Calculated properties

crystal & space group & method & calculated E$_{g}$ [eV] \\
\hline
silver mercury aluminum selenide (AgHg$_{2}$AlSe$_{4}$) & #121 & vdW-DF3-opt2 & 0.00 \\